{"compound": "ZnPSe2S", "space_group": "P-1", "method": "PBEsol+D3(BJ)", "calculated band gap [eV]": 1.55}
{"compound": "In2ZnTi3", "space_group": "P4/mmm", "method": "r²SCAN+SOC", "density of states N(E) averaged over approximately E_F ± 0.4 eV [states/eV per atom]": 0.857}
{"compound": "Ti5HfN6", "space_group": "P-6m2", "method": "PBEsol", "stiffness matrix element C33 [GPa]": 634.3, "stiffness matrix element C44 [GPa]": 93.98, "Poisson's ratio from the Hill-averaged bulk and shear moduli": 0.274, "v_L (polycrystal) [km/s]": 8.283, "polycrystalline transverse sound velocity [km/s]": 4.621, "Θ_D (elastic) [K]": 719.2}
{"compound": "Ta4N3", "space_group": "I4/mmm", "method": "PBEsol", "ΔE_f [eV per atom]": -1.10}